First-principles data

compound; method; remark; thermochemical threshold energy at 0 K [eV]
the gas-phase dissociative electron attachment e⁻ + ClO2 → ClO + O⁻; r²SCAN-D4//ωB97X-D3(BJ); not checked against measurements; 1.34
dipolar dissociation (DD) channel e⁻ + InF2Br → Br⁻ + [InF2]⁺ + e⁻ (gas phase); PBE0-D3(BJ)//ωB97X-D3(BJ); not checked against measurements; 8.86